When an inhibitor layer of trimethoxy(phenyl)silane (bound by SiPh(OMe)3 → SiC8H11O2* + CH3O*) on pristine (100) surface of TiN (slab cell with a surface area of 1.78 nm²) is calculated with optB88-vdW//r2SCAN+rVV10 (remark: r2SCAN+rVV10 missed its lab check on layers' densities and losses), the differential adsorption reaction energy per molecule, 0 → 0.6 molecules/nm² (negative = exothermic) is -2.03 eV.
When an inhibitor layer of C6H6 (bound by C6H6 → C6H5* + ½ H2) on bare W(110) slab (slab cell with a surface area of 1.48 nm²) is calculated with r2SCAN+rVV10 (remark: this method missed its lab check on layers' densities and losses), the differential adsorption reaction energy per molecule, 0 → 0.7 molecules/nm² (negative = exothermic) is -2.03 eV, the differential adsorption reaction energy per molecule, 0.7 → 1.3 molecules/nm² (negative = exothermic) is -2.10 eV, the differential adsorption reaction energy per molecule, 1.3 → 2 molecules/nm² (negative = exothermic) is -2.11 eV, the differential adsorption reaction energy per molecule, 2 → 2.7 molecules/nm² (negative = exothermic) is -1.09 eV and the differential adsorption reaction energy per molecule, 2.7 → 3.4 molecules/nm² (negative = exothermic) is 0.58 eV.
When an ordered monolayer of the phosphonic acid C4H11O3P (R-PO(OH)2 → RPO3H* + H*, R = butyl, H* on a surface anion) on bare wurtzite ZnO(10-10) is calculated with r2SCAN+rVV10 on rev-vdW-DF2 geometries (remark: not checked against measurements; a small difference, which magnifies errors; at one density or more, a proton has passed between the heads, so the equation gives their average form), the reaction energy ΔEr per molecule inserted into the monolayer (from 2.98 to 3.98 molecules/nm², negative if downhill) is -2.2 eV.
We ran rev-vdW-DF2//r2SCAN+rVV10 on an inhibitor layer of FC6H4NH2 (bound by FC6H4NH2 → C6H5NF* + ½ H2) on bare Cu(111) slab (slab cell with a surface area of 1.48 nm²) (remark: r2SCAN+rVV10 missed its lab check on layers' densities and losses) and found that its differential adsorption reaction energy per molecule, 4 → 4.7 molecules/nm² (negative = exothermic) is 0.17 eV.
We ran ωB97M-V//r2SCAN+rVV10 on an inhibitor layer of (dimethylamino)dimethyl(3,3,3-trifluoropropyl)silane (bound by SiMe2(C2H4CF3)(NMe2) + H* → SiC5H10F3* + C2H7N) on methylated amorphous SiO₂ as a model for SiOCH, with 2.8 Si–CH₃ nm⁻² and 1.4 OH nm⁻² (slab cell with a surface area of 1.45 nm²) (remark: r2SCAN+rVV10 missed its lab check on layers' densities and losses; another form might fill its gaps; one patch of a glass that a learned potential made; the slab may have a lower form) and found that its differential adsorption reaction energy per molecule, 0 → 0.7 molecules/nm² (negative = exothermic) is -1.26 eV and its differential adsorption reaction energy per molecule, 0.7 → 1.4 molecules/nm² (negative = exothermic) is 0.15 eV.
When an ordered monolayer of the phosphonic acid C12H27O3P (R-PO(OH)2 → RPO3H* + H*, R = dodecyl, H* on a surface anion) on clean monoclinic WO₃(001) is calculated with BEEF-vdW on rev-vdW-DF2 geometries (remark: not checked against measurements; a small difference, which magnifies errors; at one density or more, protons moved, so the layer isn't quite the equation's product), the reaction energy ΔEr per molecule inserted into the monolayer (from 1.84 to 3.69 molecules/nm², negative if downhill) is -1.9 eV.
When an ordered monolayer of the carboxylic acid C19H38O2 (R-COOH → RCOO* + ½ H2, R = octadecyl) on unmodified gold (111) is calculated with BEEF-vdW on rev-vdW-DF2 geometries (remark: not checked against measurements; without the herringbone reconstruction; a small difference, which magnifies errors), the reaction energy ΔEr per molecule inserted into the monolayer (from 3.92 to 4.58 molecules/nm², negative if downhill) is -2.5 eV and the reaction energy ΔEr per molecule inserted into the monolayer (from 4.58 to 5.49 molecules/nm², negative if downhill) is 1.8 eV.
When an inhibitor layer of butanal (bound by butanal → C4H8O*) on model native oxide of Cu: Cu₂O(100), bridging OH coverage 5.6 per nm² (slab cell with a surface area of 1.43 nm²) is calculated with HSE06-D3(BJ)//r2SCAN+rVV10 (remark: r2SCAN+rVV10 missed its lab check on layers' densities and losses; sensitive to the site; this layer may not form), the differential adsorption reaction energy per molecule, 0 → 0.7 molecules/nm² (negative = exothermic) is -0.18 eV, the differential adsorption reaction energy per molecule, 0.7 → 1.4 molecules/nm² (negative = exothermic) is -0.41 eV, the differential adsorption reaction energy per molecule, 1.4 → 2.1 molecules/nm² (negative = exothermic) is -0.34 eV, the differential adsorption reaction energy per molecule, 2.1 → 2.8 molecules/nm² (negative = exothermic) is -0.95 eV, the differential adsorption reaction energy per molecule, 2.8 → 3.5 molecules/nm² (negative = exothermic) is -0.43 eV and the differential adsorption reaction energy per molecule, 3.5 → 4.2 molecules/nm² (negative = exothermic) is -0.55 eV.
When an ordered monolayer of the phosphonic acid C11H25O3P (R-PO(OH)2 → RPO3H* + ½ H2, R = undecyl) on unmodified molybdenum (110) is calculated with optB88-vdW on rev-vdW-DF2 geometries (remark: not checked against measurements; a small difference, which magnifies errors), the reaction energy ΔEr per molecule inserted into the monolayer (from 3.58 to 4.09 molecules/nm², negative if downhill) is -5.2 eV and the reaction energy ΔEr per molecule inserted into the monolayer (from 4.09 to 4.77 molecules/nm², negative if downhill) is -4.9 eV.
We ran BEEF-vdW on rev-vdW-DF2 geometries on an ordered monolayer of the carboxylic acid C5H10O2 (R-COOH → RCOO* + ½ H2, R = butyl) on unmodified cobalt (0001) (remark: not checked against measurements; a small difference, which magnifies errors) and found that its reaction energy ΔEr per molecule inserted into the monolayer (from 3.81 to 4.76 molecules/nm², negative if downhill) is -1.1 eV and its reaction energy ΔEr per molecule inserted into the monolayer (from 4.76 to 5.44 molecules/nm², negative if downhill) is 0.3 eV.
We ran optB88-vdW//r2SCAN+rVV10 on an inhibitor layer of (dimethylamino)trimethylsilane (bound by SiMe3(NMe2) + F* → C2H6N* + SiC3H9F) on amorphous HfO₂ slab terminated by 6.7 F per nm² (slab cell with a surface area of 1.19 nm²) (remark: r2SCAN+rVV10 missed its lab check on layers' densities and losses; one patch of a glass that a learned potential made; the slab has a lower form; this layer may not form) and found that its differential adsorption reaction energy per molecule, 0 → 0.8 molecules/nm² (negative = exothermic) is -0.39 eV and its differential adsorption reaction energy per molecule, 0.8 → 1.7 molecules/nm² (negative = exothermic) is -0.12 eV.
When an ordered monolayer of the phosphonic acid C11H25O4P (R-PO(OH)2 → RPO3H* + H*, R = 11-hydroxyundecyl, H* on a surface anion) on clean (101) facet of anatase-phase TiO₂ is calculated with BEEF-vdW on rev-vdW-DF2 geometries (remark: not checked against measurements; a small difference, which magnifies errors), the reaction energy ΔEr per molecule inserted into the monolayer (from 2.58 to 3.45 molecules/nm², negative if downhill) is -2.6 eV.